DFT results

r2SCAN meta-GGA gives InAl2P2Sb (space group I-4m2) (at 8 GPa) a lowest optical phonon at the zone centre (negative if imaginary) of 66.33 cm⁻¹, a mean lattice thermal conductivity at 300 K of 28.04 W/(m K), a lattice thermal conductivity across the c axis at 300 K of 31.70 W/(m K) and a mean lattice thermal conductivity at 300 K with a single isotope of each element of 28.29 W/(m K).
HSE06 hybrid DFT predicts that Fe<sub>5</sub>Sn (space group P-3m1) has a lowest optical phonon at the zone centre (negative if imaginary) of 118.8 cm⁻¹.
HSE06 hybrid DFT gives Ge<sub>2</sub>Nb<sub>2</sub>Y (space group I4/mmm) a lowest optical phonon at the zone centre (negative if imaginary) of 140.2 cm⁻¹.
r2SCAN meta-GGA gives CSc<sub>3</sub>Si (space group Pm-3m) a lowest optical phonon at the zone centre (negative if imaginary) of 178.2 cm⁻¹.
GGA-PBEsol predicts that Ge5SSeTe3 (space group No. 8) (under biaxial strain of -1% in the (001) plane) has a lowest optical phonon at the zone centre (negative if imaginary) of 44.90 cm⁻¹.
r2SCAN meta-GGA gives L21 AlCo<sub>2</sub>Ti (+3.6% biaxial strain in (001), no Poisson relaxation) a lowest optical phonon at the zone centre (negative if imaginary) of 201.7 cm⁻¹.
GFN1-xTB (tight binding) predicts that h-boron nitride (space group P6<sub>3</sub>/mmc) has a lowest optical phonon at the zone centre (negative if imaginary) of 11.12 cm⁻¹.
r2SCAN meta-GGA gives Mg<sub>4</sub>S<sub>4</sub>TeZn (space group Imm2) a lowest optical phonon at the zone centre (negative if imaginary) of 47.50 cm⁻¹.
PET-OMat-S (machine-learned potential) predicts that LaCaNi4In2 (space group P-6m2) has a lowest optical phonon at the zone centre (negative if imaginary) of 49.26 cm⁻¹.
GGA-PBEsol gives cubic calcium metagermanate perovskite (space group Pm-3m) a lowest optical phonon at the zone centre (negative if imaginary) of 110.2 cm⁻¹, a mean electronic relative permittivity of 4.393, a long-wavelength refractive index (mean over directions) of 2.096 and a birefringence (extraordinary less ordinary index) of 0.000.
GGA-PBEsol gives CsGeBr<sub>3</sub> (cesium germanium bromide) (space group Pnma) a lowest optical phonon at the zone centre (negative if imaginary) of -34.12 cm⁻¹.
rVV10 gives HfS<sub>3</sub>SnTe (space group P3m1) (with the lattice vectors of TiSnS<sub>3</sub>Te) a lowest optical phonon at the zone centre (negative if imaginary) of 13.56 cm⁻¹.